First-principles data

A neutral vacancy on the Pd sublattice in tetragonal Zn5PdMg2 (space group I4/mmm, no. 139) (32-atom supercell) was studied in PBEsol, where its density of electronic states g(E) within roughly 0.4 eV on either side of the Fermi level equals 0.317 states/eV per atom.
Within TPSS, HfTiSi (space group Pnma) is found to have a density of electronic states g(E) within roughly 0.4 eV on either side of the Fermi level of 0.926 states/eV per atom.
Hf2Zr2S5Te3 (space group P1) was studied in rVV10 (remark: doubtful: it relaxed to a cell whose proportions differ from the given one's by over 8%), where its density of electronic states g(E) within roughly 0.4 eV on either side of the Fermi level equals 0.239 states/eV per atom.
Within HSE06, a substitutional Ag impurity at the Rh site (next to 12 Rh) in cubic CoRh7 (space group Fm-3m, no. 225) (1 in every 28 substituted) (remark: not the ground state) is found to have a density of electronic states g(E) within roughly 0.4 eV on either side of the Fermi level of 0.727 states/eV per atom, a spin polarization near the Fermi level of -10.99 % and a largest single-site spin moment (m_max) of 2.527 μ_B.